Crystal & Case & Theory & Remark & Result \\
\hline
6-atom Cu cluster on bare bixbyite In2O3(111) & adsorbed without reacting with the surface & HSE06+D3(BJ)//r2SCAN+rVV10 & the same calculation in r2SCAN+rVV10 missed its lab check & energy of the heaped or upright form less the flat-lying form -0.08 eV \\
amorphous In-Ga-Zn oxide (In:Ga:Zn = 5:1:3) & O atom (bonded to 2 In, 1 Ga and 1 Zn; 3.53 Å from the defect) at an O vacancy (charge +2; the missing O was bonded to 4 In; nearest metals In at 2.1 Å, In at 2.4 Å, In at 2.5 Å, In at 2.6 Å and Zn at 3.7 Å) & r2SCAN & not checked against measurements; a learned potential made the glass; without the cell's charged background, about 0.2 eV higher per unit of positive charge; with the core hole its sign may differ & O 1s binding energy shift without final-state effects, relative to the O average in the defect-free film 0.23 eV; initial-state O 1s core-level binding energy shift relative to the same atom in the defect-free structure 0.25 eV \\
gas-phase ion-pair formation e⁻ + EtCOMe → CH3C(O)CH2⁺ (rearranged) + CH3⁻ + e⁻ & parent molecule: 2-butanone & B2GP-PLYP-D3(BJ)//ωB97X-D3(BJ) & not checked against measurements & thermodynamic threshold energy at 0 K 10.23 eV \\
the aqueous cleavage of the Ge-Si bond of Ge(OH)2F-SiH3 (a cluster model of SiGe) by HF2⁻ & 3 further explicit waters, etchant at 1 mol/L, associative path & B3LYP-D4/C-PCM & this method missed its lab check; B3LYP-D4 and ωB97M-V disagree, so the saddle may be misplaced; ωB97M-V's barriers for Ge and SiGe are far above those from measured etch rates & Gibbs free energy at 25 °C of the upper point relative to the lower point (points taken from the ωB97M-V barrier) 187.6 kJ mol⁻¹ \\